Computed values

We ran DFT-r2SCAN on Sc₂MnFeSi₂C (Cm, #8) and found that its average QTAIM charge of Sc is 1.63 e, its average QTAIM charge of Mn is 0.26 e, its average QTAIM charge of Fe is -0.04 e, its average QTAIM charge of Si is -0.91 e and its average QTAIM charge of C is -1.66 e.
When Y3Pt8In (R3m) is calculated with DFT-r2SCAN, the average QTAIM charge of Y is 1.80 e, the average QTAIM charge of Pt is -0.75 e and the average QTAIM charge of In is 0.56 e.
When KPbMnCl6 (C2/c) is calculated with r2SCAN+U+rVV10, the average QTAIM charge of K is 0.87 e, the average QTAIM charge of Pb is 1.34 e, the average QTAIM charge of Mn is 1.63 e and the average QTAIM charge of Cl is -0.64 e.
We ran DFT-r2SCAN on Na₂LiHgF₆ (P1, #1) and found that its average QTAIM charge of Na is 0.91 e, its average QTAIM charge of Li is 0.92 e, its average QTAIM charge of Hg is 1.57 e and its average QTAIM charge of F is -0.72 e.
When Y8SbAs3Te4 (R-3m) is calculated with r2SCAN+rVV10, the average QTAIM charge of Y is 1.72 e, the average QTAIM charge of Sb is -1.88 e, the average QTAIM charge of As is -2.02 e and the average QTAIM charge of Te is -1.46 e.
When YbFeB₄ (Pbam, #55) is calculated with DFT-r2SCAN, the average QTAIM charge of Yb is 1.52 e, the average QTAIM charge of Fe is 0.49 e and the average QTAIM charge of B is -0.50 e.
When ScMg₂Pd₅ (I4/mmm, #139) is calculated with DFT-r2SCAN, the average QTAIM charge of Sc is 1.68 e, the average QTAIM charge of Mg is 1.57 e and the average QTAIM charge of Pd is -0.96 e.
We ran DFT-r2SCAN on BiInTeO₆ (P3̄1c, #163) and found that its average QTAIM charge of Bi is 2.11 e, its average QTAIM charge of In is 2.00 e, its average QTAIM charge of Te is 3.40 e and its average QTAIM charge of O is -1.25 e.
We ran DFT-r2SCAN on FePt2 (C2/m) and found that its average QTAIM charge of Fe is 0.81 e and its average QTAIM charge of Pt is -0.41 e.
When C₇H₁₇Cl₂F₃N₂O₄Pt (P1̄, #2) is calculated with r2SCAN+rVV10, the average QTAIM charge of N is -1.03 e, the average QTAIM charge of H is 0.19 e, the average QTAIM charge of Pt is 1.34 e, the average QTAIM charge of C is 0.75 e, the average QTAIM charge of O is -1.17 e and the average QTAIM charge of Cl is -0.49 e.
We ran DFT-r2SCAN on Sc₅Mg₂Pd₂In (P4/mbm, #127) and found that its average QTAIM charge of Sc is 1.37 e, its average QTAIM charge of Mg is 0.59 e, its average QTAIM charge of Pd is -2.91 e and its average QTAIM charge of In is -2.22 e.
We ran r2SCAN+U on elpasolite (NH₄)₂NaCrF₆ and found that its average QTAIM charge of Na is 0.92 e, its average QTAIM charge of Cr is 2.02 e, its average QTAIM charge of N is -1.13 e, its average QTAIM charge of H is 0.50 e and its average QTAIM charge of F is -0.78 e.
When C₁₂H₈Br₂O₂S (C2/c, #15) is calculated with r2SCAN+rVV10, the average QTAIM charge of C is -0.04 e, the average QTAIM charge of H is 0.10 e, the average QTAIM charge of O is -1.38 e, the average QTAIM charge of S is 2.66 e and the average QTAIM charge of Br is -0.08 e.
We ran DFT-r2SCAN on Hf₅Al₂C₃ (R3̄m, #166) and found that its average QTAIM charge of Hf is 1.68 e, its average QTAIM charge of Al is -0.90 e and its average QTAIM charge of C is -2.20 e.
When Sc₃Ni₂₀P₆ (Fm3̄m, #225) is calculated with DFT-r2SCAN, the average QTAIM charge of Sc is 1.63 e, the average QTAIM charge of Ni is -0.10 e and the average QTAIM charge of P is -0.48 e.
When Ta₁₂Cr (R3̄m, #166) is calculated with DFT-r2SCAN, the average QTAIM charge of Ta is 0.04 e and the average QTAIM charge of Cr is -0.45 e.